1. a-MoO3 with 4.1 OH/nm² (Mo native oxide model), reaction O-H* + Hf(OtBu)4 → O-Hf(OtBu)3* + tBuOH (Hf(OtBu)4 = tetrakis(tert-butoxo)hafnium), lateral cell area: 1.46 nm²: rev-vdW-DF2//r2SCAN+rVV10 (remark: not checked against measurements; one patch of a glass that a learned potential made) reaction energy with the products still adsorbed, referenced to the separated reactants -1.66 eV
2. SiH2F* dissociation to SiHF* + H* over the hexagonal MoSi2(10-11) surface with Si termination: r2SCAN+rVV10//rev-vdW-DF2 (remark: not checked against measurements; the surface itself rearranges; a pose with a barely broken bond is lower) reaction energy relative to isolated adsorbed species, without coadsorbate interactions -0.60 eV
3. reaction CH3CH2CH* → CH3CH2C* + H* on Si-terminated ZrSi2(021) (axes c < a < b): RPBE//rev-vdW-DF2 (remark: not checked against measurements) reaction energy relative to isolated adsorbed species, without coadsorbate interactions -0.18 eV
4. CH3CH2C_ad → CH3CHC_ad + H_ad on PtSi (011) (Si-terminated, axes b < a < c): r2SCAN+rVV10//rev-vdW-DF2 (remark: not checked against measurements; the surface itself rearranges) reaction energy relative to isolated adsorbed species, without coadsorbate interactions -0.31 eV
5. Ru(0001): cyclo[C(C)CHCHCHCH]* → cyclo[C(C)CCHCHCH]* + H*: r2SCAN+rVV10//rev-vdW-DF2 (remark: not checked against measurements) reaction energy relative to isolated adsorbed species, without coadsorbate interactions 0.22 eV
6. bond-breaking step that turns adsorbed Ti(NH3) into adsorbed Ti(NH2) plus hydrogen adatom on N/Ti-terminated TiN(100): RPBE//rev-vdW-DF2 (remark: this method puts whole depositions too far uphill) reaction energy relative to isolated adsorbed species, without coadsorbate interactions -0.27 eV
7. BOC(CH3)(CHC(CH3)(O))_ad → acac_ad + B_ad on iridium (211), acac: acetylacetonate: rev-vdW-DF2 (remark: not checked against measurements) reaction energy relative to isolated adsorbed species, without coadsorbate interactions 0.17 eV
8. SiOCH, modeled as methylated amorphous SiO2 with 2.8 Si-CH3 and 1.4 OH per nm², reaction O-H* + Ru(EtCp)(NC4H4) → O-Ru(NC4H4)* + EtCpH (Ru(EtCp)(NC4H4) = (ethylcyclopentadienyl)(pyrrolyl)ruthenium), lateral cell area: 1.45 nm²: r2SCAN+rVV10 (remark: not checked against measurements; one patch of a glass that a learned potential made; the slab may have a lower form) reaction energy with the products still adsorbed, referenced to the separated reactants 0.33 eV, reaction energy to the fully separated products, referenced to the separated reactants 2.30 eV, gaseous product desorption energy 1.98 eV
9. Si28B6P4O75 glass (a borophosphosilicate with Si, B and P in the atomic proportions 14:3:2), reaction B-O + NH3 → B-NH2 + H-O of one molecule with one B-O bond, one typical site, d(B–O) = 1.37 Å, ∠B–O–Si = 138°, attacked B coordination 3 O, leaving O coordination 1 B + 1 Si: rev-vdW-DF2 on r2SCAN+rVV10 geometries (remark: the same calculation in r2SCAN+rVV10 missed its lab check on reaction energies; the glass is a bond-switching model) reaction energy relative to the gas-phase molecule and the pristine glass (negative = exothermic) 0.33 eV
10. a-Al2O3 with an OH site density of 7.2 sites/nm², reaction benzotriazole → C6H4N3* + H* (by N-H scission), lateral cell area: 1.11 nm²: HSE06-D3(BJ)//r2SCAN+rVV10 (remark: not checked against measurements; one patch of a glass that a learned potential made; other bonds change too; the slab has a lower form) reaction energy with the products still adsorbed, referenced to the separated reactants -1.12 eV
11. clean platinum (111) surface, reaction HfCl4 → HfCl3* + Cl* at a full inhibitor layer of bis(dimethylamino)dimethylsilane (bound by SiMe2(NMe2)2 → SiC6H17N2* + ½ H2; 1.2 per nm²), less one molecule per cell,, lateral cell area: 1.67 nm²: r2SCAN+rVV10 (remark: not checked against measurements) reaction energy with the products still adsorbed, referenced to the separated reactants -2.32 eV
12. decomposition SiFI3* → SiI3* + F* over Ni-terminated δ-Ni2Si(100), indexed with b < a < c: r2SCAN+rVV10//rev-vdW-DF2 (remark: not checked against measurements) reaction energy relative to isolated adsorbed species, without coadsorbate interactions -0.72 eV
13. borosilicate glass (Si30B8O72 model, Si:B = 15:4), reaction Si-O + HF → Si-F + H-O of one molecule with one Si-O bond, one bond chosen as representative, 1.63 Å long, coordination 4 O at the attacked Si and 2 Si at the leaving O, angle at that O 126°: PBE0-D3(BJ) on r2SCAN+rVV10 geometries (remark: the same calculation in r2SCAN+rVV10 missed its lab check on reaction energies; the glass is a bond-switching model) reaction energy relative to the gas-phase molecule and the pristine glass (negative = exothermic) 0.43 eV
14. reaction Ru(acac)(CO)2* → Ru(acac)(CO)* + CO* on Al-terminated RuAl(100), acac: acetylacetonate: RPBE//rev-vdW-DF2 (remark: this method puts whole depositions too far uphill) reaction energy relative to isolated adsorbed species, without coadsorbate interactions 0.94 eV
15. hydroxylated m-ZrO2(-111), bridging OH coverage 4.5 nm⁻², reaction O-H* + Ru(chd)(CO)3 → O-Ru(CO)3(chd·H)* (Ru(chd)(CO)3 = tricarbonyl(1,3-cyclohexadiene)ruthenium), lateral cell area: 1.33 nm²: optB88-vdW//r2SCAN+rVV10 (remark: not checked against measurements) reaction energy with the products still adsorbed, referenced to the separated reactants -0.48 eV
16. decomposition of SiHF* to SiH* + F* over silicon-terminated C54 TiSi2(111) with additional preadsorbed silicon (17.6 atoms/nm²), simulation cell of 1.36 nm² in the surface plane: optB88-vdW//rev-vdW-DF2 (remark: not checked against measurements; the surface itself rearranges; the layer rearranges into a lower form than its reference; an adsorbed state may be short-lived; the layer has a lower arrangement that the search missed; the search may have missed a lower arrangement of the layer) reaction energy relative to isolated adsorbed species, without coadsorbate interactions 0.09 eV
17. B–O bond scission of BO* to B* + O* over the Si termination of tetragonal WSi2(112): optB88-vdW//rev-vdW-DF2 (remark: not checked against measurements; an adsorbed atom has sunk below the surface; the surface itself rearranges) reaction energy relative to isolated adsorbed species, without coadsorbate interactions 0.28 eV
18. CHCCHCHC(a) → CHCCH(a) + CHC(a) on the copper (111) surface: RPBE//rev-vdW-DF2 (remark: not checked against measurements) reaction energy relative to isolated adsorbed species, without coadsorbate interactions 1.22 eV
19. elementary step OH* → H* + O* on the Al-terminated (110) surface of γ-phase TiAl: optB88-vdW//rev-vdW-DF2 (remark: not checked against measurements) reaction energy relative to isolated adsorbed species, without coadsorbate interactions -1.43 eV
20. clean molybdenum (110) surface, reaction GaCl3 → GaCl2* + Cl* at a full inhibitor layer of aniline (bound by aniline → C6H6N* + ½ H2; 2.6 per nm²), less one molecule per cell,, lateral cell area: 1.54 nm²: optB88-vdW//r2SCAN+rVV10 (remark: not checked against measurements; other bonds change too) reaction energy with the products still adsorbed, referenced to the separated reactants -3.89 eV
21. surface reaction MoO2(ads) → MoO(ads) + O(ads) on the Mo/N-terminated (001) plane of β-Mo2N: rev-vdW-DF2 (remark: this method puts whole depositions too far uphill) reaction energy relative to isolated adsorbed species, without coadsorbate interactions 1.50 eV
22. organosilicate glass (SiCOH) with two methyl groups to three Si (modelled as Si27C18O45H54), reaction Si-CH3 + HBr → Si-Br + CH4 of one molecule with one Si-CH3 bond, lowest found in a search over such bonds: r2SCAN+rVV10 (remark: this method missed its lab check on reaction energies; the glass is a bond-switching model) reaction energy E_rxn (w.r.t. the isolated molecule and bare glass, by-product outgassed, negative if downhill) -1.10 eV
23. surface reaction Ta(NH3)I3(a) → Ta(NH3)I2(a) + I(a) on the N termination of ε-TaN(10-11): RPBE//rev-vdW-DF2 (remark: this method puts whole depositions too far uphill) reaction energy relative to isolated adsorbed species, without coadsorbate interactions -0.82 eV
24. the reaction CH3C(O)NCH2* + O* → CH3C(O)NCH* + OH* on Rh(111): rev-vdW-DF2 (remark: not checked against measurements) reaction energy relative to isolated adsorbed species, without coadsorbate interactions 0.38 eV